Crystal, Space group, System, Method, Remark, Electron effective mass [mₑ], experiment
ordered GaP0.5As0.5, P-4m2, on the lattice of Al2PAs, WC, -, 0.06, -
rhombohedral LaAlO3, R-3c, +0.75% uniaxial strain along [11-20], PBEsol, -, 0.66, -
Cs2PdF6, Fm-3m, -, WC, -, 3.86, -
Sr2ZrSnO6, I4/m, on the lattice of Ba2ZrSnO6, PBE, -, 0.48, -
HfZr3O8, Pm, +1.2% biaxial strain in the (001) plane, PBEsol, doubtful, 1.70, -
SiO2, P6222, -, PBE, doubtful: the differences between the cells may be largely numerical noise or rounding, 0.53, "SiO2 (amorphous): electron mass 0.5 m_e (film, tunnelling effective mass, thermally grown thin oxide, Fowler-Nordheim tunnelling)"
In2GaAlP4, I-4, -, revTPSS, -, 0.13, -
MgZnW2O8, P2, +1% biaxial strain in the (001) plane, PBEsol, -, 1.51, -
BaCdF4, R-3m, -, LDA, -, 0.52, -
Cd4Mg2S3Se3, P3m1, -, r2SCAN, -, 0.17, -
Pb2HfZrO6, R3m, at 6 GPa, PBE, -, 0.34, -
ordered Sc0.5In0.5N, P4/mmm, -1.5% uniaxial strain along [001], optB88-vdW, doubtful: the gap is so narrow that the bands may be inverted, 0.08, -
Zn3STe2, C222, "+2.4% biaxial strain in the (001) plane, other dimensions held", PBEsol, -, 0.09, -
TiSnSi2O8, Immm, on the lattice of SnGeSi2O8, mBJ, -, 2.40, -
Mg3GaAlO6, R3m, "+1.5% uniaxial strain along [0001], other dimensions held", PBE, -, 0.33, -
SrAl2HfO6, P4/mmm, -, PBE, -, 0.60, -